First-principles data

Calculations on YSc2N3 [I4/mmm] with PBEsol yield an E_form of -1.96 eV atom⁻¹.